Calculated properties

isolated slab with 8 metal-atom layers built from bulk ferroelectric Pca21 HfO<sub>2</sub> in the (101) orientation, c as the polar axis, H⁺ adsorbed on the negative surface and O exchanged for N on the positive surface, 1 of each per cell of area 36 Å² by r2SCAN+rVV10 (remark: not checked against measurements) => surface energy (mean of both faces, relative to the crystal and free NH3 and H2O at 0 K) 2.4 J/m², energy relative to the bulk monoclinic (P21/c) phase and free NH3 and H2O at 0 K 713.7 meV per cation, energy of the crystal that it was cut from relative to the bulk monoclinic (P21/c) phase 44.8 meV per cation, energy change from the bare film (per pair of charges put on the faces, taking up NH3 and giving off H2O, negative if favorable) -0.063 eV
free-standing (110) slab of tetragonal (P42/nmc) ZrO<sub>2</sub> with 6 cation layers, indexed with a = 3.6 Å, b = 3.6 Å, c = 5.2 Å, slab cell relaxed in plane, per-area values normalized to the as-cut area, no adsorbates by r2SCAN+rVV10 (remark: not checked against measurements) => surface energy (mean of both faces) 2.0 J/m², energy relative to the bulk monoclinic (P21/c) phase 623.5 meV per cation, energy of the crystal that it was cut from relative to the bulk monoclinic (P21/c) phase 60.9 meV per cation, magnitude of the difference between its faces' vacuum levels 0.01 eV
a free-standing (010) film of 6 cation layers cut from polar orthorhombic (Pca21) Hf0.5Zr0.5O2, polar axis c, Hf and Zr in alternate planes, with 2 × (O replaced by 2 F) on each face per 27 Å² cell by HSE06 on r2SCAN+rVV10 geometries (remark: not checked against measurements; it may have no barrier to the lower form; only metastable) => surface energy (mean of both faces, relative to the crystal and free HF and H2O at 0 K) -1.1 J/m², energy relative to the bulk monoclinic (P21/c) phase and free HF and H2O at 0 K -229.0 meV per cation, energy change from the bare film (per O replaced by 2 F, taking up HF and giving off H2O, negative if favorable) -2.402 eV, magnitude of the difference between its faces' vacuum levels 0.01 eV, change in ionisation energy from the bare film (from the bulk band edge, mean of both faces) 0.06 eV